First-principles data

r²SCAN+rVV10 predicts that Th$_5$La$_2$Na$_2$ (P$\bar{3}$m1) has an elongation of the equilibrium shape of 1, a flatness of the equilibrium shape of 3.29, a share of the equilibrium shape on its main form of face of 61 %, a mean surface energy of the equilibrium shape of 0.55 J/m², a formation energy of a 5 nm particle of 0.213 eV per atom and a sphericity of the equilibrium shape of 0.72. DFT-r2SCAN predicts that Hf$_5$Sc$_2$RbN$_8$ (R$\bar{3}$m) has an elongation of the equilibrium shape of 1. DFT-r2SCAN gives NaMn5Ir4As (P4/nmm) an elongation of the equilibrium shape of 1, a flatness of the equilibrium shape of 6.97, a share of the equilibrium shape on its main form of face of 79 %, a mean surface energy of the equilibrium shape of 0.61 J/m², a formation energy of a 5 nm particle of -0.256 eV per atom and a sphericity of the equilibrium shape of 0.53. r²SCAN+rVV10 gives In2V3Cl8 (C2/m) an elongation of the equilibrium shape of 1.14, a flatness of the equilibrium shape of 3.01, a share of the equilibrium shape on its main form of face of 58 %, a mean surface energy of the equilibrium shape of 0.21 J/m² and a formation energy of a 5 nm particle of -1.435 eV per atom. r²SCAN+rVV10 gives RbYHf2O6 (P21/m) an elongation of the equilibrium shape of 1.01, a flatness of the equilibrium shape of 1.04, a share of the equilibrium shape on its main form of face of 20 %, a mean surface energy of the equilibrium shape of 1.47 J/m², a formation energy of a 5 nm particle of -3.418 eV per atom and a sphericity of the equilibrium shape of 0.92. DFT-r2SCAN gives anti-ThCr2Si2-type BiLa$_2$O$_2$ an elongation of the equilibrium shape of 1.1, a flatness of the equilibrium shape of 1, a share of the equilibrium shape on its main form of face of 52 %, a mean surface energy of the equilibrium shape of 0.71 J/m², a formation energy of a 5 nm particle of -2.790 eV per atom and a sphericity of the equilibrium shape of 0.91. DFT-r2SCAN predicts that Na2La14Ge7Te8 (C2/m) has an elongation of the equilibrium shape of 1.12, a flatness of the equilibrium shape of 1.08, a share of the equilibrium shape on its main form of face of 43 %, a mean surface energy of the equilibrium shape of 0.52 J/m², a formation energy of a 5 nm particle of -1.186 eV per atom and a sphericity of the equilibrium shape of 0.84. r²SCAN+rVV10 gives Sc2O2Te (I4/mmm) (face: (0 0 1)) an elongation of the equilibrium shape of 1 and a share of the equilibrium shape on {001} of 16 %. DFT-r2SCAN gives Be$_{13}$Th (Fm$\bar{3}$c) an elongation of the equilibrium shape of 1, a flatness of the equilibrium shape of 1, a mean surface energy of the equilibrium shape of 2.31 J/m², a formation energy of a 5 nm particle of 0.006 eV per atom, a sphericity of the equilibrium shape of 0.98 and a share of the equilibrium shape on {100} of 10 %. DFT-r2SCAN gives Os$_6$Y$_2$Sr$_2$NaSi$_6$ (Amm2) (remark: with most of the surface rearranged) an elongation of the equilibrium shape of 1, a flatness of the equilibrium shape of 8.83, a share of the equilibrium shape on its main form of face of 82 %, a mean surface energy of the equilibrium shape of 0.45 J/m² and a sphericity of the equilibrium shape of 0.48. DFT-r2SCAN predicts that Ca$_5$Ge$_3$H (I4/mcm) has an elongation of the equilibrium shape of 1, a flatness of the equilibrium shape of 1.02, a share of the equilibrium shape on its main form of face of 54 %, a mean surface energy of the equilibrium shape of 0.77 J/m², a formation energy of a 5 nm particle of -0.592 eV per atom and a sphericity of the equilibrium shape of 0.93. r²SCAN+rVV10 gives V$_9$Te$_8$ (P1) an elongation of the equilibrium shape of 2.4, a flatness of the equilibrium shape of 1.02, a share of the equilibrium shape on its main form of face of 38 %, a mean surface energy of the equilibrium shape of 0.58 J/m², a formation energy of a 5 nm particle of -0.405 eV per atom and a sphericity of the equilibrium shape of 0.79. DFT-r2SCAN predicts that Hf$_7$RbN$_8$ (P$\bar{6}$m2) has an elongation of the equilibrium shape of 1 and a share of the equilibrium shape on its main form of face of 73 %. r²SCAN+rVV10 predicts that Na$_2$Si$_7$As$_6$ (C2/m) has an elongation of the equilibrium shape of 2.31, a flatness of the equilibrium shape of 1.93, a share of the equilibrium shape on its main form of face of 54 %, a mean surface energy of the equilibrium shape of 0.40 J/m², a formation energy of a 5 nm particle of -0.125 eV per atom and a sphericity of the equilibrium shape of 0.70. r²SCAN+rVV10 predicts that CuPt-ordered In$_2$SbAs has an elongation of the equilibrium shape of 1.05, a flatness of the equilibrium shape of 1, a share of the equilibrium shape on its main form of face of 46 %, a mean surface energy of the equilibrium shape of 0.59 J/m², a formation energy of a 5 nm particle of -0.105 eV per atom and a sphericity of the equilibrium shape of 0.93. DFT-r2SCAN predicts that InGaAl2O6 (C2/c) has an elongation of the equilibrium shape of 1.37, a flatness of the equilibrium shape of 1.49, a share of the equilibrium shape on its main form of face of 39 %, a mean surface energy of the equilibrium shape of 0.94 J/m², a formation energy of a 5 nm particle of -2.445 eV per atom and a sphericity of the equilibrium shape of 0.86. DFT-r2SCAN predicts that AlSc$_{12}$Se$_{16}$ (P2/m) has an elongation of the equilibrium shape of 1.04, a flatness of the equilibrium shape of 1.15, a share of the equilibrium shape on its main form of face of 60 %, a mean surface energy of the equilibrium shape of 0.46 J/m², a formation energy of a 5 nm particle of -1.736 eV per atom and a sphericity of the equilibrium shape of 0.83. DFT-r2SCAN gives TiS (P$\bar{6}$m2) an elongation of the equilibrium shape of 1, a flatness of the equilibrium shape of 1.01, a mean surface energy of the equilibrium shape of 1.65 J/m², a formation energy of a 5 nm particle of -1.459 eV per atom, a sphericity of the equilibrium shape of 0.95 and a share of the equilibrium shape on {0001} of 2 %. DFT-r2SCAN predicts that Tl$_2$Hf$_5$B$_8$ (P$\bar{6}$m2) has an elongation of the equilibrium shape of 1, a share of the equilibrium shape on its main form of face of 84 % and a mean surface energy of the equilibrium shape of 0.58 J/m². DFT-r2SCAN gives Ta$_7$Li$_2$C$_6$N$_2$ (C2/m) an elongation of the equilibrium shape of 1.11, a flatness of the equilibrium shape of 2.62, a share of the equilibrium shape on its main form of face of 55 %, a mean surface energy of the equilibrium shape of 1.00 J/m², a formation energy of a 5 nm particle of -0.604 eV per atom and a sphericity of the equilibrium shape of 0.71. DFT-r2SCAN gives TaMnSb (I4/mmm) an elongation of the equilibrium shape of 1, a flatness of the equilibrium shape of 2.55, a share of the equilibrium shape on its main form of face of 51 %, a mean surface energy of the equilibrium shape of 0.92 J/m², a formation energy of a 5 nm particle of -0.002 eV per atom and a sphericity of the equilibrium shape of 0.80. DFT-r2SCAN gives V$_6$LiO$_7$ (C2/m) an elongation of the equilibrium shape of 1.03, a flatness of the equilibrium shape of 1, a mean surface energy of the equilibrium shape of 1.35 J/m², a formation energy of a 5 nm particle of -2.213 eV per atom and a sphericity of the equilibrium shape of 0.82. r²SCAN+rVV10 gives CdAl (P4/nmm) an elongation of the equilibrium shape of 1, a flatness of the equilibrium shape of 1.07, a mean surface energy of the equilibrium shape of 0.73 J/m², a formation energy of a 5 nm particle of 0.176 eV per atom, a sphericity of the equilibrium shape of 0.91 and a share of the equilibrium shape on {0001} of 8 %. DFT-r2SCAN predicts that ZnY$_6$S$_4$ (Cmcm) has an elongation of the equilibrium shape of 1.14, a flatness of the equilibrium shape of 1.07, a share of the equilibrium shape on its main form of face of 50 %, a mean surface energy of the equilibrium shape of 0.95 J/m², a formation energy of a 5 nm particle of -1.569 eV per atom and a sphericity of the equilibrium shape of 0.88. DFT-r2SCAN gives NbAgO$_3$ (Pbcm) (remark: with most of the surface rearranged) an elongation of the equilibrium shape of 1.03, a flatness of the equilibrium shape of 1.24, a share of the equilibrium shape on its main form of face of 30 %, a mean surface energy of the equilibrium shape of 0.80 J/m² and a formation energy of a 5 nm particle of -1.999 eV per atom. DFT-r2SCAN predicts that Cu$_2$PdLa$_4$Si$_3$HCl (R3m) has an elongation of the equilibrium shape of 1, a flatness of the equilibrium shape of 2.53, a share of the equilibrium shape on its main form of face of 51 %, a mean surface energy of the equilibrium shape of 0.77 J/m², a formation energy of a 5 nm particle of -0.858 eV per atom and a sphericity of the equilibrium shape of 0.80. DFT-r2SCAN predicts that Ti$_8$Rb$_3$O$_8$N$_4$ (P2$_1$/m) has an elongation of the equilibrium shape of 1.42, a flatness of the equilibrium shape of 4.49, a share of the equilibrium shape on its main form of face of 73 %, a mean surface energy of the equilibrium shape of 0.49 J/m², a formation energy of a 5 nm particle of -2.420 eV per atom and a sphericity of the equilibrium shape of 0.57. r²SCAN+rVV10 predicts that Na2Si4O9 (P-1) (remark: with most of the surface rearranged) has an elongation of the equilibrium shape of 1.26, a flatness of the equilibrium shape of 2.27, a share of the equilibrium shape on its main form of face of 35 %, a mean surface energy of the equilibrium shape of 0.72 J/m² and a formation energy of a 5 nm particle of -2.742 eV per atom. DFT-r2SCAN gives Pb$_3$Zr$_8$C$_7$ (R$\bar{3}$m) an elongation of the equilibrium shape of 1, a flatness of the equilibrium shape of 5.24, a share of the equilibrium shape on its main form of face of 73 %, a mean surface energy of the equilibrium shape of 0.64 J/m², a formation energy of a 5 nm particle of -0.697 eV per atom and a sphericity of the equilibrium shape of 0.58. DFT-r2SCAN gives NdMg2P2 (P-3m1) an elongation of the equilibrium shape of 1, a flatness of the equilibrium shape of 1.1, a share of the equilibrium shape on its main form of face of 55 %, a mean surface energy of the equilibrium shape of 0.79 J/m², a formation energy of a 5 nm particle of -0.972 eV per atom and a sphericity of the equilibrium shape of 0.90. DFT-r2SCAN predicts that AlPrO$_3$ (Imma) has an elongation of the equilibrium shape of 1, a flatness of the equilibrium shape of 1.06, a share of the equilibrium shape on its main form of face of 39 %, a mean surface energy of the equilibrium shape of 1.66 J/m², a formation energy of a 5 nm particle of -3.416 eV per atom and a sphericity of the equilibrium shape of 0.96. DFT-r2SCAN gives OsCuO$_4$ (P2/c) an elongation of the equilibrium shape of 1.54, a flatness of the equilibrium shape of 1.07, a share of the equilibrium shape on its main form of face of 28 %, a mean surface energy of the equilibrium shape of 0.56 J/m² and a formation energy of a 5 nm particle of -0.916 eV per atom.